Calculations on Cu1 Hf1 Mo1 Ti1(110) surface [P4mm, #99] (9.1 Å film) with DFT-HSE06 yield a calculated energy gap of 0.00 eV.

With HSEsol, we obtain for Mn1 Ru1 Sc1 Si2 [I-4m2, #119] a calculated energy gap of 0.00 eV.

Calculations on Ga3 In1 S1 Se2 Te1 [Pm, #6] with r2SCAN+D3(BJ) yield a calculated energy gap of 1.06 eV.

With rev-vdW-DF2, we obtain for Hf1 Pd1 Si1(10-10) surface [P-62m, #189] (7.6 Å film) a calculated energy gap of 0.00 eV.

With DFT-HSE06, we obtain for a (10-10)-cut slab of Mg1 Sr5 (about 12 Å thick ({11-20} on the underlying hexagonal axes), with Ca for the outermost Sr) a calculated energy gap of 0.00 eV.

Calculations on Rh5 Sc1 Ti4(110) surface [P4/mmm, #123] (8.4 Å film) with DFT-HSE06 yield a calculated energy gap of 0.00 eV.

With DFT-HSE06, we obtain for CsK2NaAu2As2 [Pm] a calculated energy gap of 1.13 eV.

With r2SCAN+SOC, we obtain for Ge1 N1 Ti2(11-20) surface [R-3m, #166] (7.5 Å film) a calculated energy gap of 0.00 eV.

With HISS+SOC, we obtain for a (100) film of K2NaNbSe4 (about 12 Å thick (on the ordered crystal's own axes), with Te for the outermost Se) a calculated energy gap of 2.27 eV.

Calculations on C2 Se1 Sn1 Zr4(11-20) surface [P-6m2, #187] (5.1 Å film) with HSE03 yield a calculated energy gap of 0.00 eV.

Calculations on As2 Ni4 Y1(001) surface [P4_2/mnm, #136] (9.3 Å film) with DFT-HSE06 yield a calculated energy gap of 0.00 eV.

With HSE03, we obtain for As1 C2 Ge1 Zr4 [P-6m2, #187] a calculated energy gap of 0.00 eV.